HISS run on 4H-SiC (space group P63mc, #186), B_{C}-As_{Si} pair, on the quasi-cubic site of C and the quasi-cubic site of Si, net spin 1 μB at charge +1 and 0 μB at charge 0 (remark: this method missed its lab check) finished: transition level above valence band (+1/0) = 0.26 eV, transition level below conduction band (+1/0) = 3.42 eV
r2SCAN meta-GGA run on ordered Hf0.5Zr0.5O2 (space group Pc, #7), H_{i}-Mg_{Hf} pair, net spin 1 μB at charge 0 and 0 μB at charge -1, in a metastable form at charge 0 (remark: one charge is never the lowest (negative U); the host itself traps this carrier about as well; this method missed its lab check) finished: transition level above valence band (0/-1) = 0.06 eV, transition level below conduction band (0/-1) = 4.41 eV
r2SCAN+rVV10 on r2SCAN geometries run on initially clean Ge(100)-p(2×2) (asymmetric dimers) with 9.4 F/nm² added, recoil ejection of F from the surface, kick along the outward normal to the F atom, which has 1 F-Ge bond to the surface and is outermost, 1.28 nm² cell at 0 K (remark: the same calculation in r2SCAN missed its lab check on differences between elements' cohesive energies) finished: frozen-atom removal energy (to take neutral F far away with every atom frozen) = 5.00 eV
GGA-PBEsol run on Ni3Al intermetallic (space group Pm-3m, #221), antisite disorder, long-range order parameter 0.74, where 1 is ordered and 0 random, begun with parallel moments (remark: any ferromagnetism of this host is weak, and may not be real) finished: density of states at the Fermi level = 0.98 states/(eV atom), energy above the perfect crystal = 0.054 eV/atom
r2SCAN meta-GGA run on a-InGaZnO (In:Ga:Zn = 4:1:1), O atom (bonded to 4 In; 3.15 Å from the defect) at an O vacancy with one H 2.9 Å away (charge -1; as H on metal; the missing O was bonded to 3 In and 1 Zn; the metals nearest to the vacant site are In at 1.9 Å, In at 2.1 Å, Zn at 2.2 Å, In at 2.2 Å and In at 3.6 Å) (remark: such values missed their lab check; a learned potential made the glass; it may ionize in a larger cell; metals trap two of the electrons, and in HSE06 such forms are almost never as stable as charge +1; the sign means little, as η is near 1) finished: quadrupole coupling C_Q of ¹⁷O = -1.34 MHz, field-gradient asymmetry η = 0.92
rev-vdW-DF2 run on bare W(110), ordered monolayer of the phosphonic acid C6H2F5O3P (R-PO(OH)2 → RPO3H* + ½ H2, R = pentafluorophenyl) (remark: this kind of calculation missed its lab check) finished: packing density with the lowest energy per molecule (out of 2.83, 3.54 and 4.04) = 4.04 molecules/nm²
HSE06 hybrid DFT run on gallium nitride (GaN), F_{N}-Al_{Ga} pair, charge +1, spin 1/2, about Cs symmetry, nucleus: Ga with 4 N at 1.94 to 1.95 Å, 3.13 Å from the atom with the most spin, mean of 2 alike (remark: this charge is never the stable one; the isotropic part lacks core polarization) finished: isotropic ⁶⁹Ga hyperfine coupling a = 53.6 MHz, axial ⁶⁹Ga hyperfine coupling b (A∥ = a + 2b) = 2.54 MHz
r2SCAN meta-GGA run on interstitial H in a-InGaZnO4 at a reduced density of 5.24 g/cm³ (remark: a learned potential made the glass; not checked against measurements; the RPA puts such levels lower in energy; some of its traps are shallow in r2SCAN, and may ionise in a larger cell) finished: standard deviation over sites of the transition level (+1/-1) = 0.19 eV, standard deviation over sites of the transition level (+1/-1, after any downhill hop at each charge) = 0.18 eV
RPBE//r2SCAN+rVV10 run on 5-fold site on the ScF3(100) surface, ligand transfer F* + AlCl(CH3)2 → CH3* + AlFCl(CH3), which hands CH3 to a top Sc atom (originally bonded to 5 F; already with 1 CH3 in place of as many F), 1.62 nm² cell (remark: r2SCAN+rVV10 missed its lab check on barriers; a higher saddle may lie on the way; a lower path may exist; other bonds change too) finished: activation barrier (from the adsorbed state) = 1.89 eV, transition-state energy (relative to the separated reactants) = 1.00 eV, reverse barrier (from the adsorbed products) = 0.28 eV
GGA-PBEsol run on α-cristobalite SiO2(101) with a single-silanol density of 4.9 nm⁻², band of the O-H stretch of OH bonded to Si (one mode per cell) at the reacting site before the step O-SiMe3* + Sn(NMe2)4 → O-Sn(NMe2)3* + SiMe3(NMe2) (earlier: SiMe3(NMe2) binds at O-H and loses NMe2 as HNMe2), 1.6 nm² cell finished: mean length of the stretching bonds = 0.975 Å
r2SCAN meta-GGA run on initially bare diamond(100), with symmetric dimers (2×1), then modified (added F: 4.0 per nm²), recoil ejection of F from the surface, kick along the outward normal to the F atom, which has 1 F-C bond to the surface and is outermost, 1.01 nm² cell at 0 K (remark: this method missed its lab check on differences between elements' cohesive energies) finished: frozen-atom removal energy (to take neutral F far away with every atom frozen) = 5.03 eV
r2SCAN ΔSCF run on cubic Y2O3, Hf_{Y}-Ge_{Y} pair, charge -2, on the Y site with 6 O at 2.28 Å and the Y site with 6 O at 2.25 to 2.33 Å, atom: Hf with 6 O at 1.97 to 2.22 Å, part of the defect (remark: such values missed their lab check, which had only other elements; the frozen core may make Hf's shifts 10 to 20% too large; less sure, as charge may have moved towards the hole) finished: core-level Hf 4f binding-energy shift (relative to Hf on Y's site at charge +1) = -1.29 eV, final-state (screening) part of the Hf 4f shift (relative to Hf on Y's site at charge +1) = -0.09 eV
LAK on r2SCAN geometries run on a-InGaO (In:Ga = 1:5), Ga atom (neighbours O at 1.84, 1.87, 1.87, 1.87 and 2.25 Å; nearest metal Ga at 2.90 Å; 5.66 Å from the defect) at an O vacancy holding one H (charge 0; as H on metal; the missing O was bonded to 4 Ga; nearest metals Ga at 1.9 Å, Ga at 2.1 Å, Ga at 2.5 Å, Ga at 2.5 Å and Ga at 2.6 Å) (remark: a learned potential made the glass; it may ionize in a larger cell; this form is never the stable one in HSE06) finished: net s spin on the atom (in its PAW sphere) = 0.006 electrons, net p spin on the atom (in its PAW sphere) = 0.005 electrons, net d spin on the atom (in its PAW sphere) = 0.001 electrons
transition-state theory on rev-vdW-DF2//r2SCAN+rVV10 run on bixbyite-structured In2O3 (111) surface without adsorbates, etch step *In + *OH + HF(g) → *In-F + H2O(g) (HF turning OH into H2O; once the site has reacted with 1 HF), 1.78 nm² cell (remark: not checked against measurements; the barrier may be largely the molecule's release from another site) finished: log10 of the rate of crossing the barrier in s⁻¹ (from the gas at 1 Torr, per free site, 250 °C) = 2.4, log10 of the rate of crossing the barrier in s⁻¹ (from the gas at 1 Torr, per free site, 600 °C) = 3.1, log10 of the rate constant of crossing the barrier in s⁻¹ (from the adsorbed state, 25 °C) = -5.3, log10 of the rate constant of crossing the barrier in s⁻¹ (from the adsorbed state, 250 °C) = 3.1, log10 of the rate constant of crossing the barrier in s⁻¹ (from the adsorbed state, 600 °C) = 7.7
ωB97M-V/C-PCM//B3LYP-D4 run on the aqueous cleavage of the Zn-O bond of Zn(OH)(H2O)2-OZn(OH)(H2O)2 (a cluster model of an oxide of In, Ga, Zn or Sn, such as IGZO or ITO) by H2O2 (keeping its O-O bond), 3 further explicit waters, etchant at 1 mol/L, a path on which the metal first binds the new group (remark: this method missed its lab check; the change with temperature is unreliable; the metal has fewer neighbors than in many solids, so may react far more easily than its film; the metal may hold too few waters; ωB97M-V's barriers on metals are below measured ones; forms with a further bridge, which can be much lower, were left out) finished: log10 of the Eyring rate per bond in s⁻¹ (80 °C, 1 mol/L of etchant) = 8.1
optB88-vdW//rev-vdW-DF2 run on decomposition of surface-bound MoO2I2 to surface-bound MoOI2 and O on Mo(110) with 14.3 coadsorbed Zn atoms per nm², 1.12 nm² cell (remark: the same calculation in rev-vdW-DF2 missed its lab check on clean surfaces' barriers; an adsorbed state may be short-lived; it may split as it lands; DFT didn't follow the whole path) finished: activation barrier from the adsorbed reactant = 1.19 eV
HSE06-D3(BJ)//r2SCAN+rVV10 run on bare (110) facet of GaP, etch step PF3(g) → F (on 1 Ga) + PF2 (on 1 P) (PF3 breaking its P-F bond), 1.25 nm² cell (remark: not checked against measurements) finished: adsorption energy before reaction (negative if bound) = -0.59 eV, reaction energy (from the separated reactants to the product) = -0.34 eV
r2SCAN-D4/SMD//B3LYP-D4 with no outer waters run on aqueous conversion of [Mg(C5H7O2)(OH)(H2O)3] (octahedral, singlet, ligand bound by 2 carbonyl O) to [Mg(C5H7O2)(OH)(H2O)] (tetrahedral, singlet, ligand bound by 2 carbonyl O), balanced by liquid water; ligand, in any protonation state: acetylacetonate (remark: not checked against measurements) finished: standard Gibbs energy change at 25 °C = 18.8 kJ/mol
G0W0@ωB97X-D3(BJ)//ωB97X-D3(BJ) run on gaseous Rh(OAc)3, name: tris(acetato)rhodium (remark: not checked against measurements) finished: binding energy of occupied level 1 (counted from the highest, with levels of like energy grouped) = 9.3 eV, binding energy of occupied level 2 (counted from the highest, with levels of like energy grouped) = 9.7 eV, binding energy of occupied level 3 (counted from the highest, with levels of like energy grouped) = 10.8 eV, binding energy of occupied level 4 (counted from the highest, with levels of like energy grouped) = 11.3 eV, binding energy of occupied level 5 (counted from the highest, with levels of like energy grouped) = 12.1 eV, binding energy of occupied level 6 (counted from the highest, with levels of like energy grouped) = 12.6 eV
r2SCAN meta-GGA run on a-InZnO (In:Zn = 1:3), In atom (bonded to 5 O; 3.76 Å from the defect) at an O vacancy with one H 3.0 Å away (charge -1; as H on metal; the missing O was bonded to 1 In and 3 Zn; the metals nearest to the vacant site are Zn at 1.4 Å, Zn at 1.5 Å, In at 2.1 Å, Zn at 2.5 Å and Zn at 3.2 Å) (remark: such values missed their lab check, which had only other elements; a learned potential made the glass; it may ionize in a larger cell; metals trap two of the electrons, and in HSE06 such forms are almost never as stable as charge +1; the sign means little, as η is near 1) finished: quadrupole coupling C_Q of ¹¹⁵In = 134 MHz, field-gradient asymmetry η = 0.97
DD-PBE0 run on chlorine substituting for oxygen in amorphous indium gallium oxide with In:Ga = 3:1, at an O site originally bonded to Ga at 1.89 Å, Ga at 1.98 Å, In at 2.15 Å, In at 2.45 Å (remark: a learned potential made the glass; not checked against measurements; one site in one model; includes a lasting rearrangement of the glass) finished: Fermi level, counted upwards from the conduction band minimum, at which the ion takes two electrons and parts into a neutral O vacancy and a distant ion (charge +1) = 0.79 eV
harmonic transition-state theory on r2SCAN+rVV10//rev-vdW-DF2 run on the reaction Si2H6* → 2 SiH3* on Ni-terminated δ-Ni2Si(100) (axes b < a < c) precovered with 2.9 PF3 per nm², 1.05 nm² cell (remark: the same calculation in rev-vdW-DF2 missed its lab check on clean surfaces' barriers; the barrier may be too high, as the path starts above the reactants' lowest state; the saddle has no imaginary mode on a rigid slab; the layer rearranges into a higher form than its reference, and a lower one may exist; the barrier may be too low, as DFT didn't follow the whole path; an earlier saddle may be higher) finished: log10 of the reaction probability per collision from the gas (300 °C, if the layer doesn't block it) = 0.0
LAK on r2SCAN geometries run on C_B-doped cubic BN (F-43m) at 3.12% B-site occupancy (2.7×10^21 cm^-3), periodic array of neutral dopants, at the undoped r2SCAN lattice, site symmetry 3m, no spin-orbit coupling (remark: not checked against measurements; the conduction band edge is ill-defined) finished: shift on doping of the lowest level into which the conduction band edge splits (majority spin) = -2.304 eV, spectral weight of the lowest level into which the conduction band edge splits (majority spin) = 8 %, shift on doping of the second-lowest level into which the conduction band edge splits (majority spin) = 0.026 eV, spectral weight of the second-lowest level into which the conduction band edge splits (majority spin) = 66 %, shift on doping of the third-lowest level into which the conduction band edge splits (majority spin) = 0.369 eV, spectral weight of the third-lowest level into which the conduction band edge splits (majority spin) = 24 %
r2SCAN meta-GGA run on titanium silicide (TiSi) (space group Pnma, #62), V_{Ti}-B_{i} pair (remark: only metastable, as the same atoms are lower as a pair) finished: relaxation volume (192-site supercell) = -1.5 Å³, distance from the defect atom to the nearest Si atom = 2.13 Å, distance from the B defect atom to the center of the vacant site = 1.60 Å, Bader charge of the B defect atom = -1.49 e
HSE06-D3(BJ)//r2SCAN+rVV10 run on biaxially strained H-covered Si(001)-(2×1), ε = +1.5%, neutral N atom on Si's site, 2.44 nm² cell (remark: r2SCAN+rVV10 missed its lab check; includes a rearrangement of the surface; the dopant has lost some of that site's bonds) finished: segregation energy from the ninth atomic layer to the second atomic layer (negative if favourable) = -1.05 eV
rev-vdW-DF2//r2SCAN+rVV10 run on ZnF2(110), ligand transfer F* + HCOOH → HCOO* + HF, which hands HCOO to a top Zn atom (originally bonded to 5 F), 1.65 nm² cell (remark: r2SCAN+rVV10 missed its lab check on barriers) finished: activation barrier (from the adsorbed state) = 0.86 eV, transition-state energy (relative to the separated reactants) = -0.36 eV, reverse barrier (from the adsorbed products) = 0.32 eV
r2SCAN meta-GGA run on a-InGaZnO (In:Ga:Zn = 2:1:3), O atom (bonded to 1 In and 3 Zn; 2.72 Å from the defect) at an O vacancy holding two H (charge +2; as one H on metal and a hydroxyl; the missing O was bonded to 4 In; nearest metals In at 2.2 Å, In at 2.2 Å, In at 2.5 Å, Zn at 3.0 Å and In at 3.1 Å) (remark: not checked against measurements; a learned potential made the glass; includes a lasting rearrangement of the glass; without the cell's charged background, about 0.2 eV higher per unit of positive charge; with the core hole its sign may differ) finished: initial-state O 1s binding-energy shift (relative to its element's mean in the defect-free film) = 0.21 eV, initial-state O 1s binding-energy shift (relative to the same atom without the defect) = 0.44 eV
DD-PBE0 on HSE06 geometries run on beta-Si3N4 (space group P63/m), Pd on Si's site, charge 0, spin 1, about C1 symmetry, nucleus: N with 2 Si at 1.69 Å and 1 Pd at 1.95 Å, 1.95 Å from the atom with the most spin (remark: the ground state is unsure) finished: isotropic ¹⁴N hyperfine coupling a = 5.91 MHz, axial ¹⁴N hyperfine coupling b (A∥ = a + 2b) = 5.13 MHz, net spin on the atom (in its Voronoi cell) = 0.184 electrons
transition-state theory on r2SCAN+rVV10 run on HfAl2O5 (amorphous), reaction Hf-O + NH3 → Hf-NH2 + H-O of one molecule with one Hf-O bond, at one 3.89 Å bond picked for a low transition state, with the attacked Hf bonded to 6 O, and the leaving O to 1 Al and 2 Hf at angles of 64°, 67° and 134° to the bond (remark: not checked against measurements; a learned potential made the glass; other bonds change too; may be several orders of magnitude too high; the search is unsure in glasses with a metal; the attacked bond doesn't fully break; a higher saddle may lie on the way; counted from a lower form of the glass; no tunnelling or back reaction) finished: log10 of the rate per bond in s⁻¹ (in equilibrium with the gas at 1 bar, 25 °C) = 6.6
r2SCAN meta-GGA run on a-InZnO (In:Zn = 1:1), O atom (bonded to 2 In and 2 Zn; 3.95 Å from the defect) at an O vacancy (charge +2; the missing O was bonded to 3 In and 1 Zn; nearest metals In at 2.0 Å, Zn at 2.2 Å, In at 2.4 Å, In at 2.5 Å and In at 3.5 Å) (remark: such values missed their lab check; a learned potential made the glass) finished: quadrupole coupling C_Q of ¹⁷O = 3.40 MHz, field-gradient asymmetry η = 0.74
PBEsol ΔSCF on r2SCAN+rVV10 geometries run on Ru(0001), with a quarter layer of O in hcp hollows (2×2), Cl atom (in Cl3Si; bonded to Si, and to Ru of the surface; one of 4 alike) of the adsorbed product of the step Si2Cl6 → SiCl3* + SiCl3* (SiCl3 = trichlorosilyl), coverage 0.99 per nm² (remark: not checked against measurements; the product may have lower forms) finished: core-level Cl 2p3/2 binding-energy shift (relative to Cl bonded to Si in gaseous Si2Cl6, after adding the adsorbate-free surface's work function) = -1.73 eV
rev-vdW-DF2 run on AlCl3 on η2-CuAl(001) with mixed Al/Cu termination (cell axes ordered b < c < a) (remark: this method missed its lab check on binding energies) finished: harmonic free energy of adsorption at 10 Pa (200 °C) = -0.95 eV, harmonic free energy of adsorption at 10 Pa (300 °C) = -0.71 eV, harmonic free energy of adsorption at 10 Pa (400 °C) = -0.46 eV